Q: What does detailed balance with unit sticking on optB88-vdW//rev-vdW-DF2 give for Al-terminated Ni₂Al₃(10-11) with adsorbed AlH₂(acac) (acac: acetylacetonate) (remark: the same calculation in rev-vdW-DF2 missed its lab check on binding energies; a bond is so stretched that an adsorbate may be little more than its pieces)?
A: The log10 of the thermal desorption rate constant k_des in s⁻¹ at 200 °C is -12.9, the log10 of the thermal desorption rate constant k_des in s⁻¹ at 300 °C is -7.2 and the log10 of the thermal desorption rate constant k_des in s⁻¹ at 400 °C is -3.2.